First-principles data

PdMn2YO6 (Cmmm, orthorhombic) / r2SCAN+U / density: 5.88 g/cm³ / states at Fermi level: 0.25 per eV per atom